Computed values

Q: What does LDA give for Sr2HfZrO6 [I4/m]?
A: The V/N is 13.2 Å³ per atom.